Calculated properties

r2SCAN+rVV10 predicts that hexagonal Na2Li3Hg3 (space group No. 193) has a computed band gap of 0.0 eV.

r2SCAN+rVV10 predicts that Tl2Pd3AuSe6 (space group P-3m1) has a computed band gap of 0.0 eV.

HSE gives orthorhombic SrVO3F (space group No. 62) a computed band gap of 4.5 eV.

r²SCAN predicts that monoclinic lead(II) thiocyanate (space group No. 6) has a computed band gap of 2.9 eV.

HSE06+D3 predicts that trigonal Bi3TeI7 (space group No. 156) has a computed band gap of 2.4 eV.

HSE gives α-strontium uranate a computed band gap of 3.5 eV.

r2SCAN+rVV10 gives rhombohedral NaMgCl3 (space group No. 148) a computed band gap of 6.2 eV.

HSE gives ZrTiCl4 (space group P-6m2) a computed band gap of 1.0 eV.